Calculated properties

B3LYP-D4/C-PCM run on first transition state in the aqueous cleavage of the Sb-O bond of Sb(OH)2-OSb(OH)2 (a cluster model of the native oxide of a III-V compound of Sb) by water, 3 further explicit waters, in pure water, associative path; at this point: Sb-O forms finished: Sb-O bond distance (bond to the leaving group) = 2.010 Å, abs(ν_imag) = 77 cm^-1, bond-forming Sb–O distance = 3.130 Å, forming bond–leaving group bond angle = 80 degrees
B3LYP-D4/C-PCM run on second intermediate in the aqueous cleavage of the Sb-O bond of Sb(OH)2-OSb(OH)2 (a cluster model of the native oxide of a III-V compound of Sb) by acid hydrolysis with H3O⁺, 3 further explicit waters, etchant at 1 mol/L, associative path; at this point: adduct finished: Sb-O bond distance (bond to the leaving group) = 2.268 Å
ωB97X-D3(BJ) run on gaseous Sb(OEt), name: ethoxoantimony finished: interatomic distance d(Sb-O) = 1.955 Å